{"compound": "4H-silicon carbide", "system": "lanthanum dopant on a carbon site, 4H structure, La displaced from the hexagonal carbon site on relaxation, defect charge -1", "method": "DFT-PBEsol", "remark": "from a small supercell, whose images affect the defect strongly", "distance from La to Si (the nearest Si among the neighbors of La and of its starting site) [Å]": 2.60, "stretching force constant between La and Si (the nearest Si among the neighbors of La and of its starting site) [eV/Å²]": 9.0, "distance from La to C (the 2 nearest C among the neighbors of La and of its starting site) [Å]": 2.62, "stretching force constant between La and C (the 2 nearest C among the neighbors of La and of its starting site) [eV/Å²]": 2.1, "distance from La to Si (the 2nd to 3rd nearest Si among the neighbors of La and of its starting site) [Å]": 2.69, "stretching force constant between La and Si (the 2nd to 3rd nearest Si among the neighbors of La and of its starting site) [eV/Å²]": 7.8}
{"compound": "free-standing (001) slab of antipolar orthorhombic (Pbca) HfO2 with 8 cation layers", "system": "Miller indices referred to a 10.0 × 5.2 × 5.0 Å cell, clean surface", "method": "r2SCAN+rVV10", "remark": "this method missed its lab check", "change from the bulk in the spacing between cation layers 1 and 2 (counted from the surface, mean of both faces) [%]": -9.8, "change from the bulk in the spacing between cation layers 2 and 3 (counted from the surface, mean of both faces) [%]": 1.9, "change from the bulk in the spacing between cation layers 3 and 4 (counted from the surface, mean of both faces) [%]": -0.1, "change from the bulk in the spacing between cation layers 4 and 5 (counted from the surface, mean of both faces) [%]": 0.1}
{"compound": "Pt(CO)3⁻ formation through loss of neutral CO in DEA to gaseous Pt(CO)4", "method": "PBE0-D3(BJ)//ωB97X-D3(BJ)", "remark": "not checked against measurements", "thermochemical threshold energy at 0 K [eV]": -0.69}
{"compound": "S substituting for Al at the Σ7 (321)[-111] symmetric tilt grain boundary in CsCl-type NiAl", "system": "one solute atom per 0.92 nm²", "method": "RPBE", "remark": "not checked against measurements", "segregation energy from a substitutional site in bulk NiAl (negative if bound) (most stable site) [eV]": -0.96}